First-principles data

NiSi2 (space group Fm-3m), N trapped at a vacancy of Ni, N next to 3 Si; RPBE on rescaled r²SCAN geometries (remark: not checked against measurements); ZPE-uncorrected E_bind(N_i–vacancy) with attraction taken as positive: 1.07 eV; trapping energy of interstitial nitrogen at the vacancy (positive if trapping is favourable, including r2SCAN zero-point energy): 1.08 eV